Computed values

[r2SCAN shifted to the HSE06 gap] monoclinic AgBi2S3F (#11): refractive index n at 51° from [100] (λ = 589 nm) = 3.30, refractive index nb at 589 nm = 3.76, refractive index at 35° from [001] at a wavelength of 589 nm = 3.99
[r2SCAN+rVV10 shifted to the HSE06 gap] monoclinic C4H4N2S2 (#14): refractive index n at 38° from [100] (λ = 589 nm) = 1.68, refractive index nb at 589 nm = 2.17, refractive index at 27° from [001] at a wavelength of 589 nm = 2.46
[r2SCAN+U shifted to the HSE06 gap] monoclinic AgCrF5 (#12): refractive index approximately perpendicular to (001) at a wavelength of 589 nm = 1.62, refractive index nb at 589 nm = 1.87, refractive index n at 4° from [100] (λ = 589 nm) = 2.83
[r2SCAN shifted to the HSE06 gap] monoclinic K3(HF)2(HSO4)(SO4) (#5): refractive index at 52° from [001] at a wavelength of 589 nm = 1.48, refractive index n at 32° from [100] (λ = 589 nm) = 1.50, refractive index nb at 589 nm = 1.50
[r2SCAN shifted to the HSE06 gap] trigonal PbScPuO6 (#163): ordinary index no at 589 nm (E ⊥ c) = 2.64, n (E ∥ c, λ = 589 nm) = 2.61
[r2SCAN+rVV10 shifted to the HSE06 gap] orthorhombic indium sesquitelluride (#44): n (E ∥ a, λ = 589 nm) = 3.39, refractive index nb at 589 nm = 3.61, n (E ∥ c, λ = 589 nm) = 3.97
[r2SCAN+U shifted to the HSE06 gap] monoclinic bismuth manganese trioxide (#14): refractive index at 33° from [001] at a wavelength of 589 nm = 2.87, refractive index nb at 589 nm = 2.98, refractive index n at 54° from [100] (λ = 589 nm) = 3.13
[r2SCAN+rVV10 shifted to the HSE06 gap] monoclinic Tl3ScNp2Te6 (#12): refractive index nb at 589 nm = 3.19, refractive index n at 28° from [100] (λ = 589 nm) = 3.56, refractive index at 11° from [001] at a wavelength of 589 nm = 3.66
[r2SCAN+rVV10 shifted to the HSE06 gap] monoclinic Ag2HgSnSe2S2 (#5): refractive index at 11° from [001] at a wavelength of 589 nm = 2.95, refractive index nb at 589 nm = 2.96, refractive index n at 15° from [100] (λ = 589 nm) = 3.17
[r2SCAN+rVV10 shifted to the HSE06 gap] orthorhombic Rb2NaTlP2 (#72): n (E ∥ a, λ = 589 nm) = 3.34, refractive index nb at 589 nm = 3.18, n (E ∥ c, λ = 589 nm) = 3.60
[r2SCAN+U shifted to the HSE06 gap] RbFeP3O9 (P1): refractive index at 64° from [001] at a wavelength of 589 nm = 1.54, refractive index n at 35° from [100] (λ = 589 nm) = 1.55, refractive index at 26° from [001] at a wavelength of 589 nm = 1.55
[r2SCAN+rVV10 shifted to the HSE06 gap] 2MC-Sb5O7I: refractive index n at 14° from [100] (λ = 589 nm) = 2.32, refractive index nb at 589 nm = 2.32, refractive index at 45° from [001] at a wavelength of 589 nm = 2.37; vs lab value: refractive index 2.3 (2MC (alpha), n2, second main vibration direction in the a-c plane)
[r2SCAN shifted to the HSE06 gap] Rb2LiNp3O12 (R-3m): ordinary index no at 589 nm (E ⊥ c) = 2.26, n (E ∥ c, λ = 589 nm) = 2.03
[r2SCAN+rVV10 shifted to the HSE06 gap] trigonal Rb2Gd2Te3S (#156): ordinary index no at 589 nm (E ⊥ c) = 2.89, n (E ∥ c, λ = 589 nm) = 2.57
[r2SCAN shifted to the HSE06 gap] trigonal CsAgGeF6 (#149): ordinary index no at 589 nm (E ⊥ c) = 1.43, n (E ∥ c, λ = 589 nm) = 1.42
[r2SCAN shifted to the HSE06 gap] Na3Cd2PaS6 (C2/m): refractive index at 589 nm normal to the ab plane = 2.32, refractive index nb at 589 nm = 2.47, n (E ∥ a, λ = 589 nm) = 2.48
[r2SCAN shifted to the HSE06 gap] BaAl4O7 (Pnma): n (E ∥ a, λ = 589 nm) = 1.64, refractive index nb at 589 nm = 1.64, n (E ∥ c, λ = 589 nm) = 1.65
[r2SCAN shifted to the HSE06 gap] trigonal BiInTeO6 (#163): ordinary index no at 589 nm (E ⊥ c) = 2.19, n (E ∥ c, λ = 589 nm) = 2.17
[r2SCAN shifted to the HSE06 gap] orthorhombic Bi2MoO6 (#29): n (E ∥ a, λ = 589 nm) = 2.52, refractive index nb at 589 nm = 2.54, n (E ∥ c, λ = 589 nm) = 2.43
[r2SCAN+rVV10 shifted to the HSE06 gap] triclinic C10H8CuN2O6PV (#2): refractive index n at 50° from [100] (λ = 589 nm) = 1.64, index of refraction at 589 nm along a principal axis tilted 27° from b = 1.93, refractive index n at 41° from [100] (λ = 589 nm) = 2.02
[r2SCAN shifted to the HSE06 gap] monoclinic NaTlP2O6 (#15): refractive index at 19° from [001] at a wavelength of 589 nm = 1.71, refractive index nb at 589 nm = 1.72, refractive index n at 22° from [100] (λ = 589 nm) = 1.74
[r2SCAN+rVV10 shifted to the HSE06 gap] PbTe (Cmcm): n (E ∥ a, λ = 589 nm) = 8.22, refractive index nb at 589 nm = 5.52, n (E ∥ c, λ = 589 nm) = 7.78; vs lab value: PbTe (Fm-3m): refractive index 5.63 (high-frequency optical limit); PbTe (rock salt, Fm-3m): refractive index 5.7 (300 K)
[r2SCAN shifted to the HSE06 gap] triclinic Ca2AgHgF8 (#2): index of refraction at 589 nm along a principal axis tilted 46° from b = 1.56, refractive index at 43° from [001] at a wavelength of 589 nm = 1.66, index of refraction at 589 nm along a principal axis tilted 44° from b = 1.73
[r2SCAN+U+rVV10 shifted to the HSE06 gap] orthorhombic TlMnCl4 (#66): n (E ∥ a, λ = 589 nm) = 1.83, refractive index nb at 589 nm = 1.78, n (E ∥ c, λ = 589 nm) = 1.67
[r2SCAN+rVV10 shifted to the HSE06 gap] monoclinic K2CeCu2Se4 (#12): refractive index approximately perpendicular to (001) at a wavelength of 589 nm = 2.59, refractive index nb at 589 nm = 2.91, refractive index n at 4° from [100] (λ = 589 nm) = 3.88
[r2SCAN+U+rVV10 shifted to the HSE06 gap] monoclinic V2AtBr5 (#5): index of refraction at 589 nm along a principal axis tilted 10° from b = 2.02, refractive index n at 24° from [100] (λ = 589 nm) = 2.28, refractive index at 24° from [001] at a wavelength of 589 nm = 2.77
[r2SCAN+rVV10 shifted to the HSE06 gap] rhombohedral ordered Cd0.5Zn0.5Te (#160): ordinary index no at 589 nm (E ⊥ c) = 3.01, n (E ∥ c, λ = 589 nm) = 3.08
[r2SCAN+U shifted to the HSE06 gap] CrV3O8 (Cm): refractive index nb at 589 nm = 2.06, refractive index at 589 nm normal to the bc plane = 2.56, n (E ∥ c, λ = 589 nm) = 2.78
[r2SCAN+rVV10 shifted to the HSE06 gap] C12H8N2O9P2VZn2 (P-1): refractive index n at 33° from [100] (λ = 589 nm) = 1.57, refractive index at 33° from [001] at a wavelength of 589 nm = 1.87, index of refraction at 589 nm along a principal axis tilted 46° from b = 1.96
[r2SCAN+rVV10 shifted to the HSE06 gap] monoclinic C3H6IN3S2 (#15): refractive index n at 52° from [100] (λ = 589 nm) = 1.73, refractive index nb at 589 nm = 2.10, refractive index at 32° from [001] at a wavelength of 589 nm = 2.16
[r2SCAN shifted to the HSE06 gap] Ca3Al2TiSi3O13F2 (P-1): refractive index at 44° from [001] at a wavelength of 589 nm = 1.74, refractive index n at 43° from [100] (λ = 589 nm) = 1.76, index of refraction at 589 nm along a principal axis tilted 4° from b = 1.81
[r2SCAN+rVV10 shifted to the HSE06 gap] monoclinic silicon monophosphide (#12): refractive index n at 26° from [100] (λ = 589 nm) = 3.18, refractive index at 43° from [001] at a wavelength of 589 nm = 3.33, refractive index nb at 589 nm = 3.42